First-principles data

- (2×1) Si(001) with H termination everywhere else, band of the symmetric Ge-H stretch of GeH3 bonded to Si (one mode per cell) at the reacting site after the step Ge2H6(g) → GeH3* + GeH3* (at the two atoms of one dimer (bare Si and bare Sn)), 2.4 nm² cell: rev-vdW-DF2 (remark: not checked against measurements; the product may have lower forms) infrared intensity (per cell, field normal to the surface) 18 km/mol
- β-Si3N4(0001) with 6.0 NH2 and 6.0 NH per nm², band of the C-C stretch of CH3 bonded to C (mixed with the N-C stretch of CH3 bonded to N; the higher in wavenumber of 2 such; 2 modes per cell) at the reacting site before the step N-Hf(NH2)(NEtMe)2* + NH3 → N-Hf(NH2)2(NEtMe)* + HNEtMe (earlier: Hf(NEtMe)4 binds at N-H and loses NEtMe as HNEtMe, then NH3 replaces the grafted group's NEtMe with NH2, releasing HNEtMe), 1.5 nm² cell: r2SCAN+rVV10 (remark: such values missed their lab check in r2SCAN+rVV10) harmonic wavenumber (intensity-weighted mean) 1049 cm-1
- O vacancy decorated with 2 H atoms near the amorphous La₂O₃/amorphous SiO₂ interface, 6.0 Å into the amorphous SiO2 from interface 1: TASK (remark: one site in one model; one charge is only metastable; the passivant doesn't stay bonded at the defect; includes a wider rearrangement of the stack; an unsure charge correction; the same calculation in HSE06 missed its lab check) transition level above valence band of amorphous La2O3 (+4/0) -0.11 eV
- the transition state of the gas-phase oxidative addition IrCl3 + N2H4 → Ir(NH2)2Cl3, singlet path, step 2 of 2: ωB97X-D3(BJ) N-N distance (bond that the reaction breaks) 1.42 Å, N-N Mayer bond order (bond that the reaction breaks) 1.10, Ir-N distance (shorter bond that the reaction forms) 1.95 Å, Ir-N Mayer bond order (shorter bond that the reaction forms) 0.82, Ir-N distance (longer bond that the reaction forms) 2.66 Å, Ir-N Mayer bond order (longer bond that the reaction forms) 0.08